Formula; System; Method; Remark; Result
initially bare Cu(111), after adding 9.1 Cl per nm²; one impact of a neutral 25 eV Ar atom, incident along the normal, aimed at a point 0.1 Å from the middle of the widest gap between the top atoms, on a line that passes 0.09 Å from Cu 0.5 Å below the top and 1.39 Å from Cu 2.5 Å below the top, slab at 0 K; r2SCAN molecular dynamics; one trajectory, not a mean; "final KE of the retained atoms (t = 182 fs) 7.30 eV; increase in potential energy at the end of the 182 fs run 8.63 eV; energy dissipated by the damping representing the surrounding solid by the end of the 182 fs run 5.93 eV"
pristine tungsten (100) surface; one impact of a neutral 15 eV He atom, incident along the normal, on a line that passes 0.46 Å from W at the top and 1.80 Å from W 1.5 Å below the top, slab at 0 K; r2SCAN molecular dynamics; one trajectory, not a mean; "final KE of the retained atoms (t = 93 fs) 0.32 eV; increase in potential energy at the end of the 93 fs run 0.57 eV; energy dissipated by the damping representing the surrounding solid by the end of the 93 fs run 0.01 eV"